Simulation summary

At the level of a mean-field microkinetic model on rev-vdW-DF2 (worse than guessing on published processes), Ru grown by thermal ALD on Ru(10-15) with the Ru(chd)(CO)3/O3/H2 sequence (doses: 10 Pa for 2 s then 100 Pa for 10 s then 100 Pa for 10 s, with 5 s purges, chd: 1,3-cyclohexadiene) (remark: this model missed its lab check; every site acts as a step edge in the model; the precursor already loosens a ligand as it lands; the model has no sink for the precursor's carbon, so any that stays limits growth; saturation is unsure, as dense layers rebuild the surface; by-products leave only because the model's crowding weakens their binding; unlimited, CVD-like growth from an endless supply of gas, with solid C favoured) shows a net Ru deposition per ALD cycle at 200 °C of 190 atoms/nm², a net Ru deposition per ALD cycle at 300 °C of 12000 atoms/nm² and a net Ru deposition per ALD cycle at 400 °C of 4700 atoms/nm².